DD-r2SCAN gives Fe on Ga's site in InGaZnO4 in P2/m (with its cations ordered, in its lowest form at each charge) (remark: the supercell may bias an open shell's anisotropy; not checked against measurements) a lowest principal value of the elastic dipole (positive if it expands the crystal) (charge 0) of 1.6 eV, a middle principal value of the elastic dipole (positive if it expands the crystal) (charge 0) of 1.9 eV and a highest principal value of the elastic dipole (positive if it expands the crystal) (charge 0) of 2.4 eV.
DFT (r2SCAN) gives interstitial Au in 4H-SiC in P63mc (in its lowest form at each charge) (remark: not checked against measurements) a lowest principal value of the elastic dipole (positive if it expands the crystal) (charge -1, Fermi level at the valence band top) of 24.6 eV, a middle principal value of the elastic dipole (positive if it expands the crystal) (charge -1, Fermi level at the valence band top) of 25.4 eV and a highest principal value of the elastic dipole (positive if it expands the crystal) (charge -1, Fermi level at the valence band top) of 40.7 eV.
DFT (r2SCAN) predicts that the complex formed by a N-on-O substitution and a Ti-on-Hf substitution in HfO<sub>2</sub> in Pca2<sub>1</sub> (most favourable atomic arrangement for each defect charge) (remark: not checked against measurements) has a lowest principal value of the elastic dipole (positive if it expands the crystal) (charge -1, Fermi level at the valence band top) of -4.0 eV, a middle principal value of the elastic dipole (positive if it expands the crystal) (charge -1, Fermi level at the valence band top) of -2.5 eV and a highest principal value of the elastic dipole (positive if it expands the crystal) (charge -1, Fermi level at the valence band top) of 1.5 eV.
DFT (r2SCAN) gives Ga on Si's site next to In on Si's site in diamond cubic Si in Fd-3m (in its lowest form at each charge) (remark: the pair may not be bound) a lowest principal value of the elastic dipole (positive if it expands the crystal) (charge -2, Fermi level at the valence band top) of 7.9 eV, a middle principal value of the elastic dipole (positive if it expands the crystal) (charge -2, Fermi level at the valence band top) of 8.5 eV and a highest principal value of the elastic dipole (positive if it expands the crystal) (charge -2, Fermi level at the valence band top) of 8.5 eV.